Simulation summary

Crystal	Space group	Method	Cell volume per atom [Å³/atom]
CoZr2N2Se2	R-3m	DFT (r2SCAN)	15.9
orthorhombic Ti2BN	Pmma, No. 51	DFT (r2SCAN)	10.2